DFT results

We ran DFT-PBEsol on monoclinic Al4Cu4S4Te3Se in Pm, #6 and found that its formation energy is -0.52 eV per atom. When the point defect In_Mg (site 2 of 4) in rhombohedral magnesium zinc oxide Mg7ZnO8 in R-3m, #166 (x_In = 4.76%) is calculated with DFT-HSE06 (remark: doubtful: the moment doesn't fit the electron count, so bands are partly filled on this k-mesh), the computed widest gap near the Fermi level is 4.050 eV, the computed gap between filled and empty levels is 0.000 eV, the net spin moment of the cell is 0.778 μB and the largest spin moment on one atom is 0.279 μB. When tetragonal Pt-Pd-Cu compound Pt2Pd3Cu (110) in P4/mmm, #123 (3.9 Å thick layer) is calculated with HSEsol, the computed band gap is 0.00 eV. We ran DFT-HSE06 on Co substituting for Pt in LaPtCu4 in P-6m2 (1 in 6) and found that its substitution energy is 2.88 eV.